Simulation summary

Compound  Space group  System  Functional  Result
Li2NbVS4  P-6m2  -  DFT (r2SCAN)  shear modulus (Hill average) 61.80 GPa; Young's modulus (Hill average) 149.4 GPa; elastic constant C11 199.1 GPa; elastic constant C12 52.59 GPa; elastic constant C13 34.27 GPa
TiMo3As8  Pm  -  PET-MAD-S 1.6 (machine-learned potential)  shear modulus (Hill average) 57.42 GPa; Young's modulus (Hill average) 148.4 GPa; Poisson's ratio (Hill average) 0.292; longitudinal speed of sound in a polycrystal 5.075 km/s; transverse speed of sound in a polycrystal 2.749 km/s; elastic Debye temperature 355.0 K
Mg2Zn2SeTe3  P-4m2  -  MACE-MPA-0 (machine-learned potential)  shear modulus (Hill average) 16.67 GPa; Young's modulus (Hill average) 44.18 GPa; elastic constant C11 69.11 GPa; elastic constant C12 20.34 GPa; elastic constant C13 35.67 GPa; elastic constant C33 58.51 GPa
ZnInAsS  R3m  -  PET-MAD-S 1.6 (machine-learned potential)  shear modulus (Hill average) 26.67 GPa; Young's modulus (Hill average) 69.61 GPa; elastic constant C11 97.15 GPa; elastic constant C12 42.01 GPa; elastic constant C13 36.04 GPa; elastic constant C33 113.8 GPa
BaHfSb2O8  P-3m1  -  DFT (r2SCAN)  shear modulus (Hill average) 27.10 GPa; Young's modulus (Hill average) 71.26 GPa; elastic constant C11 128.8 GPa; elastic constant C12 78.41 GPa; elastic constant C13 25.66 GPa
Ca3Ag2AsP3  Cm  -  PET-OMAD-S (machine-learned potential)  shear modulus (Hill average) 29.05 GPa; Young's modulus (Hill average) 74.93 GPa; Poisson's ratio (Hill average) 0.290; longitudinal speed of sound in a polycrystal 4.691 km/s; transverse speed of sound in a polycrystal 2.552 km/s; elastic Debye temperature 308.0 K
RbLiHfF6  P312  -  vdW-DF-C09  shear modulus (Hill average) 11.48 GPa; Young's modulus (Hill average) 30.38 GPa; elastic constant C11 52.69 GPa; elastic constant C12 24.93 GPa; elastic constant C13 20.68 GPa
Cs3NbO8  I-42m  -  MACE-MPA-0 (machine-learned potential)  shear modulus (Hill average) 12.37 GPa; Young's modulus (Hill average) 32.81 GPa; elastic constant C11 58.57 GPa; elastic constant C12 20.74 GPa; elastic constant C13 17.95 GPa; elastic constant C33 52.26 GPa
Li2InScSSe3  P1  -  PET-OMat-S (machine-learned potential)  shear modulus (Hill average) 9.59 GPa; Young's modulus (Hill average) 26.11 GPa; Poisson's ratio (Hill average) 0.361; longitudinal speed of sound in a polycrystal 3.532 km/s; transverse speed of sound in a polycrystal 1.649 km/s; elastic Debye temperature 186.5 K
Co3Cu  Pmmn  -  MACE-MPA-0 (machine-learned potential)  shear modulus (Hill average) 72.32 GPa; Young's modulus (Hill average) 189.3 GPa; highest zone-centre vibration of the computed cell 245.5 cm⁻¹; Poisson's ratio (Hill average) 0.309; longitudinal speed of sound in a polycrystal 5.417 km/s; transverse speed of sound in a polycrystal 2.848 km/s
Ta5Au  C2/m  -  PET-OMAD-S (machine-learned potential)  shear modulus (Hill average) 57.57 GPa; Young's modulus (Hill average) 157.1 GPa; Poisson's ratio (Hill average) 0.364; longitudinal speed of sound in a polycrystal 3.937 km/s; transverse speed of sound in a polycrystal 1.818 km/s; elastic Debye temperature 234.8 K
In5GaP4Sb2  Pm  -  PET-OMAD-S (machine-learned potential)  shear modulus (Hill average) 25.52 GPa; Young's modulus (Hill average) 66.52 GPa; Poisson's ratio (Hill average) 0.303; Vickers hardness (empirical estimate) 3.854 GPa; longitudinal speed of sound in a polycrystal 4.197 km/s; transverse speed of sound in a polycrystal 2.230 km/s
C6H4Te4  P2_1/c  -  rVV10  shear modulus (Hill average) 5.64 GPa; Young's modulus (Hill average) 14.81 GPa; highest zone-centre vibration of the computed cell 3074 cm⁻¹; Poisson's ratio (Hill average) 0.313
BaAu3Si  P4/nmm  -  SevenNet-0 (machine-learned potential)  shear modulus (Hill average) 15.95 GPa; Young's modulus (Hill average) 44.12 GPa; elastic constant C11 67.59 GPa; elastic constant C12 50.10 GPa; elastic constant C13 62.99 GPa; elastic constant C33 115.7 GPa
CaIrNi  Imma  -  PET-OMat-S (machine-learned potential)  shear modulus (Hill average) 59.67 GPa; Young's modulus (Hill average) 154.9 GPa; Poisson's ratio (Hill average) 0.298; longitudinal speed of sound in a polycrystal 4.639 km/s; transverse speed of sound in a polycrystal 2.489 km/s; elastic Debye temperature 323.6 K
SrNiO3  P63mc  -  PET-OMat-S (machine-learned potential)  shear modulus (Hill average) 23.96 GPa; Young's modulus (Hill average) 65.00 GPa; elastic constant C11 151.8 GPa; elastic constant C12 48.66 GPa; elastic constant C13 20.37 GPa; elastic constant C33 197.8 GPa
HfTi2Zn3  P4/mmm  -  SOGGA11  shear modulus (Hill average) 42.13 GPa; Young's modulus (Hill average) 111.6 GPa; elastic constant C11 125.3 GPa; elastic constant C12 95.25 GPa; elastic constant C13 97.36 GPa; elastic constant C33 126.4 GPa
VMoSiC3  P3m1  -  PET-MAD-S 1.6 (machine-learned potential)  shear modulus (Hill average) 87.69 GPa; Young's modulus (Hill average) 231.2 GPa; elastic constant C11 338.8 GPa; elastic constant C12 120.9 GPa; elastic constant C13 147.1 GPa; elastic constant C33 413.7 GPa
Sr2CN2H2  P-3m1  -  PET-OMat-S (machine-learned potential)  shear modulus (Hill average) 21.62 GPa; Young's modulus (Hill average) 55.66 GPa; elastic constant C11 76.33 GPa; elastic constant C12 16.38 GPa; elastic constant C13 29.48 GPa; elastic constant C33 95.02 GPa
dizirconium carbide  P-3m1  -  PET-OMat-S (machine-learned potential)  shear modulus (Hill average) 49.23 GPa; Young's modulus (Hill average) 130.9 GPa; elastic constant C11 264.5 GPa; elastic constant C12 67.97 GPa; elastic constant C13 55.50 GPa; elastic constant C33 263.5 GPa
CoNi4Fe3  Cmm2  -  PET-OMat-S (machine-learned potential)  shear modulus (Hill average) 72.13 GPa; Young's modulus (Hill average) 190.0 GPa; Poisson's ratio (Hill average) 0.317; longitudinal speed of sound in a polycrystal 5.601 km/s; transverse speed of sound in a polycrystal 2.898 km/s; elastic Debye temperature 432.4 K
Pb4SSe2Te  Imma  ordered, space group Imma, 62% unlike pairs  DFT (PBEsol)  shear modulus (Hill average) 28.77 GPa; Young's modulus (Hill average) 72.83 GPa; highest zone-centre vibration of the computed cell 163.3 cm⁻¹; energy relative to the P2/m order 16.18 meV/atom; Poisson's ratio (Hill average) 0.266; longitudinal speed of sound in a polycrystal 3.321 km/s
Ni3In2  P-3m1  -  PET-OMat-S (machine-learned potential)  shear modulus (Hill average) 22.07 GPa; Young's modulus (Hill average) 62.05 GPa; elastic constant C11 150.5 GPa; elastic constant C12 109.8 GPa; elastic constant C13 77.54 GPa; elastic constant C33 159.7 GPa
Fe6PtPd  C2/m  C2/m order  MACE-MPA-0 (machine-learned potential)  shear modulus (Hill average) 42.01 GPa; Young's modulus (Hill average) 115.5 GPa; highest zone-centre vibration of the computed cell 207.7 cm⁻¹; Poisson's ratio (Hill average) 0.374; longitudinal speed of sound in a polycrystal 4.541 km/s; transverse speed of sound in a polycrystal 2.036 km/s
Zr5Si2C3  R-3m  -  PET-MAD-S 1.6 (machine-learned potential)  shear modulus (Hill average) 81.77 GPa; Young's modulus (Hill average) 209.0 GPa; elastic constant C11 249.9 GPa; elastic constant C12 112.5 GPa; elastic constant C13 117.7 GPa; elastic constant C33 217.7 GPa
Ta8Pt  I4/mmm  -  PET-MAD-S 1.6 (machine-learned potential)  shear modulus (Hill average) 53.63 GPa; Young's modulus (Hill average) 144.2 GPa; elastic constant C11 207.3 GPa; elastic constant C12 135.9 GPa; elastic constant C13 122.5 GPa; elastic constant C33 210.5 GPa
CaLaZn  I4mm  -  MACE-MPA-0 (machine-learned potential)  shear modulus (Hill average) 18.72 GPa; Young's modulus (Hill average) 46.43 GPa; elastic constant C11 53.12 GPa; elastic constant C12 16.36 GPa; elastic constant C13 19.96 GPa; elastic constant C33 49.20 GPa
Mg4NiRhPt2Sb4  I222  -  PET-OMat-S (machine-learned potential)  shear modulus (Hill average) 21.19 GPa; Young's modulus (Hill average) 58.17 GPa; Poisson's ratio (Hill average) 0.373; longitudinal speed of sound in a polycrystal 3.658 km/s; transverse speed of sound in a polycrystal 1.647 km/s; elastic Debye temperature 203.3 K
KSbSeTe  R3m  -  PET-MAD-S 1.6 (machine-learned potential)  shear modulus (Hill average) 15.91 GPa; Young's modulus (Hill average) 40.29 GPa; elastic constant C11 52.34 GPa; elastic constant C12 17.23 GPa; elastic constant C13 18.72 GPa; elastic constant C33 44.54 GPa
Cu3AgPb2S4Se2  P1  -  PET-OMat-S (machine-learned potential)  shear modulus (Hill average) 12.55 GPa; Young's modulus (Hill average) 34.94 GPa; Poisson's ratio (Hill average) 0.393; longitudinal speed of sound in a polycrystal 3.486 km/s; transverse speed of sound in a polycrystal 1.466 km/s; elastic Debye temperature 171.9 K
Re3Si  Fm-3m  -  SevenNet-l3i5 (machine-learned potential)  shear modulus (Hill average) 56.47 GPa; Young's modulus (Hill average) 158.4 GPa; elastic constant C11 310.1 GPa; elastic constant C12 250.3 GPa; elastic constant C44 86.33 GPa; Poisson's ratio (Hill average) 0.402
In4Ga2Sb3As3  P-4m2  -  DFT (PBEsol)  shear modulus (Hill average) 25.05 GPa; Young's modulus (Hill average) 64.60 GPa; elastic constant C11 87.49 GPa; elastic constant C12 25.77 GPa; elastic constant C13 39.64 GPa; elastic constant C33 75.66 GPa